Calculated properties

| Compound | Symmetry | Case | Method | Result |
|---|---|---|---|---|
| YPd4Zn8 | C2/m | neutral Zn-on-Pd antisite, 26-atom cell | r2SCAN meta-GGA | electronic DOS in a window of about ±0.4 eV centered on the Fermi energy 0.416 states/eV per atom |
| Sb₃Sc₁₀Te₃ | No. 189 | substitutional Cl impurity at the Te site, 1 in 6 | AM05 | electronic DOS in a window of about ±0.4 eV centered on the Fermi energy 0.870 states/eV per atom |
| Au₄Ba₂MgSi₃ | No. 115 | substitutional As impurity at the Si site (4-fold site), 1 in 12 | rev-vdW-DF2 | electronic DOS in a window of about ±0.4 eV centered on the Fermi energy 0.424 states/eV per atom |
| AsBaNiPV | No. 20 | - | optB88-vdW | electronic DOS in a window of about ±0.4 eV centered on the Fermi energy 0.533 states/eV per atom; spin polarization near E_F 38.97 %; largest atomic spin magnetic moment 1.110 Bohr magnetons |